Computed values

* zinc-blende GaAs, oxygen interstitial, -2 charge state, T$_d$ symmetry: PBEsol at r2SCAN's lattice O–Ga separation averaged over 4 neighbours of the defect's oxygen atom (64-site supercell, single-k-point sampling) 2.074 Å